Computed values

Pm-3m SrTl(111) on R-3m Ba3P2O8(0001) was studied in r2SCAN+rVV10 (remark: this method failed a lab check: work of separation), where its work of separation equals 0.774 J/m2.